According to HSE06 on r2SCAN geometries, a Ga atom (bonded to 5 O at 1.86 to 2.00 Å) in InGaZnO4 (amorphous) (non-defective cell, melt-quench realization 7) (remark: such values missed their lab check; a learned potential made the glass) has a gallium-71 quadrupolar coupling C_Q of 15.0 MHz.